Crystal & System & Method & Remark & Result \\
\hline
In-Ga-Zn oxide (amorphous, 1:2:1 metal atomic ratio) & Zn atom (bonded to 4 O; 2.70 Å from the defect) at interstitial H (charge -1; as H on metal; nearest metals Ga at 1.7 Å, Zn at 1.7 Å, Ga at 2.5 Å, Zn at 2.7 Å and Ga at 3.0 Å) & DFT (r2SCAN) & such values missed their lab check; a learned potential made the glass; usually not the lowest form at this charge; includes a lasting rearrangement of the glass; the sign means little, as η is near 1 & ⁶⁷Zn quadrupole coupling constant (C_Q) 22.0 MHz; EFG asymmetry parameter η 0.92 \\
dissociation of adsorbed CHCCHC into CHCCC* and H* on Al-terminated θ-CuAl$_2$(001) & - & rev-vdW-DF2 & not checked against measurements; the surface itself rearranges & reaction energy for separately adsorbed reactants and products 0.23 eV \\